Calculated properties

Calculations on Ta₃AlC₂ (#194) with r²SCAN (remark: without LO-TO splitting) yield an ω_max(Γ) of 699 cm⁻¹.
With PET-OMat-S (machine-learned potential), we obtain for Sn₆SiC (#156) ((0001) plane strained biaxially by +1.5%, remaining dimensions unchanged) (remark: without LO-TO splitting) an ω_max(Γ) of 490 cm⁻¹.
With PET-OMat-S (machine-learned potential), we obtain for Ca₂CuGa (#225) (remark: without LO-TO splitting) an ω_max(Γ) of 188 cm⁻¹.
Calculations on Zn₈SeTe₇ (#156) ((101̄0) plane strained biaxially by -3%, remaining dimensions unchanged) with Stillinger-Weber (force field) (remark: without LO-TO splitting) yield an ω_max(Γ) of 321 cm⁻¹.
Calculations on Sr₂WCO₆ (#2) with r²SCAN (remark: without LO-TO splitting) yield an ω_max(Γ) of 798 cm⁻¹.
With PBEsol, we obtain for VFeF₆ (#148) (+1% isotropic strain within the (0001) plane) (remark: without LO-TO splitting) an ω_max(Γ) of 565 cm⁻¹.
Calculations on Nb6MoRh (Cmmm) with HSE06 (remark: without LO-TO splitting) yield an ω_max(Γ) of 260 cm⁻¹.
Calculations on CaMnF₆ (#148) (under uniaxial strain of -4.5% in the [0001] direction) with r²SCAN (remark: without LO-TO splitting) yield an ω_max(Γ) of 637 cm⁻¹.